{"compound": "Y2O3", "space_group": "R-3c", "method": "DFT (LDA)", "a-axis lattice constant [Å]": 5.710, "c-axis length [Å]": 14.78}
{"compound": "Ge3Sb2SeS2Te3", "space_group": "Cm", "method": "DFT-HSE06", "remark": "doubtful: it includes the strain energy of another functional's geometry", "energy of mixing ΔE_mix (reference states: Ge3Sb2Se3Te3 and Ge3Sb2S3Te3, both in space group Cm) [meV/atom]": -3.108}
{"compound": "3C-SiC", "space_group": "F-43m", "system": "(110) surface, 6.2 Å film, hydrogen-capped", "method": "HSE06@PBE", "calculated smallest valence-to-conduction band gap at the same k-point [eV]": 3.439, "experiment": "bulk SiC (3C, F-43m): smallest direct gap = 6.0 eV (298 K)"}
{"compound": "TiBiRu2O6", "space_group": "R3", "method": "optB88-vdW", "electronic DOS in a window of about ±0.4 eV centered on the Fermi energy [states/eV per atom]": 0.470}
{"compound": "Ti2GeO6", "space_group": "C2", "method": "rigid-ion Morse (force field)", "remark": "doubtful", "aggregate shear-wave velocity V_S [km s⁻¹]": 2.655, "θ_D^el [K]": 338.9}
{"compound": "monoclinic Li2ZrO3", "space_group": "C2/c", "system": "(010) surface, 13.6 Å film", "method": "HSE06@PBE", "VBM depth below vacuum [eV]": 6.64}
{"compound": "W4Ni", "space_group": "Fmmm", "method": "DFT-PBEsol", "atomic volume [A^3/atom]": 14.7}
{"compound": "Pt2Pd2GeSi", "space_group": "Pmmm", "method": "DFT-PBEsol", "electronic DOS in a window of about ±0.4 eV centered on the Fermi energy [states/eV per atom]": 0.317}
{"compound": "CdFeO2", "space_group": "I4122", "method": "PBE+U", "net spin moment [μB/atom]": 1.00}
{"compound": "(110) rock-salt RbH surface", "space_group": "Fm-3m", "system": "12.6 Å film", "method": "PBE+D3(BJ)", "VBM depth below vacuum [eV]": 3.16}
{"compound": "(010) MgZnO2 surface", "space_group": "Cm", "system": "6.5 Å film", "method": "DFT-r2SCAN", "VBM depth below vacuum [eV]": 5.83}
{"compound": "C54 TiSi2", "space_group": "Fddd", "system": "(001) surface, 10.7 Å film", "method": "WC", "remark": "doubtful: it includes the strain energy of another functional's geometry", "surface energy γ [J/m²]": 2.10}
{"compound": "Al5InAs5P", "space_group": "Cm", "method": "PET-OMat-S (machine-learned potential)", "ΔH_f [eV per atom]": -0.45}
{"compound": "(11-20) NaBeAs surface", "space_group": "P6_3/mmc", "system": "5.7 Å film", "method": "DFT-PBE", "VBM depth below vacuum [eV]": 4.38}
{"compound": "Ti2VTa2C5", "space_group": "R-3m", "system": "Pb substituting for Ta, 16.7% Pb", "method": "DFT-PBEsol", "a-axis lattice constant [Å]": 3.089, "c-axis length [Å]": 37.65, "average distance from the dopant site to its 6 nearest neighbors [Å]": 2.323, "per-atom volume change ΔV/V_0 [%]": 2.642}
{"compound": "AgAlCl4", "space_group": "C2/m", "system": "free-standing 2D crystal, 1 layer", "method": "rev-vdW-DF2", "calculated smallest valence-to-conduction band gap at the same k-point [eV]": 3.281}
{"compound": "TaNb2N3", "space_group": "Cm", "system": "Hf_Nb (site 1 of 4), 1 in 12", "method": "DFT-PBE", "remark": "doubtful", "calculated maximum gap around the Fermi energy [eV]": 0.507}
{"compound": "Al5BN6", "space_group": "P-62m", "method": "rVV10", "VRH shear modulus G [GPa]": 47.24, "E_VRH [GPa]": 121.3}
{"compound": "Sn2GeSi", "space_group": "P3m1", "method": "DFT-PBEsol", "electronic DOS in a window of about ±0.4 eV centered on the Fermi energy [states/eV per atom]": 0.152}
{"compound": "(101) RuNiSi4 surface", "space_group": "P4/mmm", "system": "6.4 Å film", "method": "DFT-PBE", "work function [eV]": 5.07}
{"compound": "HfNbSe4", "space_group": "P2/m", "system": "free-standing 2D crystal, 2 layers", "method": "PBE+D3(BJ)", "remark": "doubtful", "electronic DOS in a window of about ±0.2 eV centered on the Fermi energy [states/eV per atom]": 0.459}
{"compound": "ScInN2", "space_group": "R3m", "method": "DFT-PBEsol", "electron effective mass [m_0]": 0.20}
{"compound": "(100) WAs2 surface", "space_group": "C2/m", "system": "8.0 Å film", "method": "WC", "electronic DOS in a window of about ±0.2 eV centered on the Fermi energy [states/eV per atom]": 0.688}
{"compound": "Bi2TeSe", "space_group": "R-3m", "method": "PET-OMat-S (machine-learned potential)", "atomic volume [A^3/atom]": 30.5}
{"compound": "(010) In4N3Cl3 surface", "space_group": "Cm", "system": "7.6 Å film", "method": "DFT-PBEsol", "VBM depth below vacuum [eV]": 5.52}
{"compound": "rock-salt HfN", "space_group": "Fm-3m", "system": "(001) surface, 4.5 Å film", "method": "DFT (LDA)", "electronic DOS in a window of about ±0.2 eV centered on the Fermi energy [states/eV per atom]": 0.483}
{"compound": "Si5Ge2C", "space_group": "P-42m", "method": "DFT-PBE", "remark": "doubtful: it includes the strain energy of another functional's geometry", "energy of mixing ΔE_mix (reference states: Si5Ge3 and Si5C3, both in space group P-43m) [meV/atom]": 138.6}
{"compound": "Ag4AlIn3", "space_group": "P-6m2", "method": "DFT-PBE", "electronic DOS in a window of about ±0.4 eV centered on the Fermi energy [states/eV per atom]": 0.310}
{"compound": "Mg2SnGeN4", "space_group": "Pc", "method": "optB86b-vdW", "electron effective mass [m_0]": 0.20}
{"compound": "Cd2SSe", "space_group": "R3m", "system": "(11-20) surface, 6.3 Å film", "method": "rev-vdW-DF2", "EA [eV]": 4.27}
{"compound": "HfTiSi4", "space_group": "Amm2", "method": "DFT (LDA)", "remark": "doubtful: it includes the strain energy of another functional's geometry", "ΔH_f [eV per atom]": -0.64}
{"compound": "TiP-type ZrAs", "space_group": "P6_3/mmc", "system": "V_As (q = 0) (site 2 of 2), 32-atom cell", "method": "DFT-PBE", "average displacement of first-nearest-neighbor atoms away from the defect site [Å]": 0.084, "maximum host-atom displacement Δr_max [Å]": 0.097}